Sodium impurity atoms dissolved in Al (aluminium) in Fm-3m was studied in RPBE on r²SCAN geometries (remark: the same calculation in r2SCAN missed its lab check on differences between solutes), where its equilibrium activation energy of diffusion by vacancies, from its most stable site equals 1.04 eV.